Calculated properties

La₄PtCu₂Pd (Pmm2) | r2SCAN | ΔHf: -0.61 eV per atom
Mn₂AuSnS₄ (I4̄2m) | PBEsol | ΔHf: -0.30 eV per atom
Nb₄Mo₂Co₇ (R3m) | BEEF-vdW (remark: doubtful: it includes the strain energy of another functional's geometry) | ΔHf: -0.08 eV per atom
ScTi₂BiO₆ (I4mm) | r2SCAN | ΔHf: -2.79 eV per atom
CaMgLa₂O₅ (Immm) | PBEsol | ΔHf: -3.05 eV per atom
V₃O (I4̄2m) | r²SCAN+D3(BJ)-ATM | ΔHf: -0.70 eV per atom
MgAu4P2 (P42/mnm) | HSE06 (remark: doubtful: it includes the strain energy of another functional's geometry) | ΔHf: -0.04 eV per atom
K₂SrPbGe₂O₇ (P3) | LDA | ΔHf: -2.05 eV per atom
Cr₄TiSe₈ (P3̄m1) | r2SCAN (remark: doubtful: it includes the strain energy of another functional's geometry) | ΔHf: -0.86 eV per atom
La₃Co₂O₇ (Cmcm) | PBE+U | ΔHf: -2.90 eV per atom
BiNi₈CuSn₂ (P3m1) | SCAN+rVV10 (remark: doubtful: it includes the strain energy of another functional's geometry) | ΔHf: 0.05 eV per atom
TiMoReSe₆ (P3m1) | HSE06 (remark: doubtful: it includes the strain energy of another functional's geometry) | ΔHf: -0.68 eV per atom